Calculated properties

Formula	Space group	System	Theory	Remark	Result
ordered Hf0.5Zr0.5NBr	-	2D sheet, uniaxial strain of +6% in the sheet plane, transverse to the shortest primitive vector, no Poisson relaxation	LDA	doubtful	orientationally averaged effective hole mass (harmonic average) 1.596 m0
orthorhombic Si2N2O	No. 36	[001] axis strained uniaxially by +2%	MS2	-	orientationally averaged effective hole mass (harmonic average) 2.293 m0
orthorhombic Sb2Se3	No. 62	[001] axis strained uniaxially by -1.5%	PBE+D3(BJ)	-	orientationally averaged effective hole mass (harmonic average) 0.383 m0; E(ε) − E(0) 0.928 meV/atom; uniaxial tensile stress (negative in compression) -0.730 GPa
Sn3ZnSeTe3	R3m	-	PBE	-	orientationally averaged effective hole mass (harmonic average) 0.311 m0
monoclinic ordered W0.25Mo0.75Se0.5Te1.5	No. 8	[010] axis strained uniaxially by -1.5%	vdW-DF-cx	-	orientationally averaged effective hole mass (harmonic average) 2.142 m0
tetragonal ordered Cs0.5Rb0.5Br	No. 123	keeping the CsRbCl2 lattice	PBE	doubtful	orientationally averaged effective hole mass (harmonic average) 0.885 m0
rhombohedral Ga7Te10	No. 155	+1% isotropic strain within the (0001) plane	PBE	-	orientationally averaged effective hole mass (harmonic average) 2.292 m0; E(ε) − E(0) 0.433 meV/atom; average in-plane stress (tensile positive) 0.320 GPa
monoclinic ordered AlTa0.5Nb0.5O4	No. 8	-0.75% isotropic strain within the (001) plane	PBE	-	orientationally averaged effective hole mass (harmonic average) 2.886 m0; E(ε) − E(0) 1.799 meV/atom; average in-plane stress (tensile positive) -2.854 GPa
Mo2S3Se	-	sheet, +0.75% uniaxial strain along a shortest lattice vector	r2SCAN	-	orientationally averaged effective hole mass (harmonic average) 2.624 m0; E(ε) − E(0) 0.581 meV/atom; uniaxial stress (tension positive) 0.923 N/m
cubic Na2InScF6	No. 225	-	vdW-DF-C09	-	orientationally averaged effective hole mass (harmonic average) 0.953 m0
monoclinic ordered Zr0.5Ti0.5O2	No. 7	[100] axis strained uniaxially by -0.75%	PBE	doubtful	orientationally averaged effective hole mass (harmonic average) 2.718 m0
SnGeSi2O8	Cmm2	-	PBEsol	-	orientationally averaged effective hole mass (harmonic average) 1.377 m0
tetragonal ordered Hf0.25Zr0.75O2	No. 115	+3.6% [001] uniaxial strain, lateral dimensions fixed	PBE	-	orientationally averaged effective hole mass (harmonic average) 1.362 m0; E(ε) − E(0) 10.03 meV/atom; uniaxial tensile stress (negative in compression) 7.407 GPa
trigonal BaSr2Sn3O9	No. 164	-	PBEsol	doubtful	orientationally averaged effective hole mass (harmonic average) 0.984 m0
h-BN	-	-2.4% [1-100] uniaxial strain, lateral dimensions fixed	rev-vdW-DF2	doubtful	orientationally averaged effective hole mass (harmonic average) 0.984 m0
MgCdZn2O4	Amm2	+1.6% uniaxial strain along [010]	vdW-DF-cx	-	orientationally averaged effective hole mass (harmonic average) 0.537 m0; E(ε) − E(0) 1.044 meV/atom; uniaxial tensile stress (negative in compression) 1.510 GPa
monoclinic SrC2N2S2	No. 15	-	r2SCAN	doubtful	orientationally averaged effective hole mass (harmonic average) 1.568 m0
hexagonal Mg4As2Te	No. 187	-	PBEsol	-	orientationally averaged effective hole mass (harmonic average) 0.536 m0; c11 62.05 GPa; c12 43.09 GPa; c13 15.33 GPa; c33 64.99 GPa
La2ScAlO6	P4/mmm	-	LDA	-	orientationally averaged effective hole mass (harmonic average) 0.734 m0
Sc2Te3	-	2D sheet	r2SCAN	-	orientationally averaged effective hole mass (harmonic average) 0.198 m0
Sr3Zr2SnO9	P4/mmm	at 4 GPa	revPBE	-	orientationally averaged effective hole mass (harmonic average) 1.317 m0
rhombohedral CaB2SnO6	No. 148	-1.5% isotropic strain within the (10-10) plane	PBE	doubtful	orientationally averaged effective hole mass (harmonic average) 2.442 m0
lanarkite-type Pb2MoO5	-	-	PBE	-	orientationally averaged effective hole mass (harmonic average) 2.260 m0
GeSi5C5Sn	R3	-	PBE	-	orientationally averaged effective hole mass (harmonic average) 0.585 m0; arithmetic mean of the Voigt and Reuss shear moduli 126.1 GPa; Hill-averaged Young's modulus 298.9 GPa; c11 355.5 GPa; c12 87.09 GPa